[r2SCAN ΔSCF on r2SCAN+rVV10 geometries] bare Pt(111), surface Pt atom (bonded to 9 Pt, and to Cl of the adsorbate; level with the adsorbate-free surface's top heavy atom; one of 4 alike) beside the adsorbed product of the step AlCl3 → AlCl2* + Cl*, coverage 0.94 per nm² (remark: its lab check passed, but had no case like this; the program warned about the relaxation's electronic state; the product may have lower forms): core-level Pt 4f7/2 binding energy (from the Fermi level, calibrated to one measured line) = 70.95 eV, core-level Pt 4f7/2 binding-energy shift (relative to the substrate's own line) = -0.11 eV, initial-state part of the Pt 4f7/2 shift (relative to the substrate's own line) = -0.23 eV, final-state (screening) part of the Pt 4f7/2 shift (relative to the substrate's own line) = 0.12 eV